First-principles data

With r²SCAN+rVV10, we obtain for orthorhombic Ga2InAsP2 (#44) an electron density-of-states effective mass of 0.10 m0, a minimum directional electron effective mass of 0.09 m0, a m*e along the heaviest axis of 0.12 m0, a vertical energy gap from the conduction band edge to the next band up of 0.44 eV, a DOS effective mass md* for holes of 0.56 m0 and a smallest principal effective mass of holes of 0.13 m0. With r2SCAN, we obtain for USb2O6 (C2/m) an electronic part of the relative permittivity (εel) of 5.26.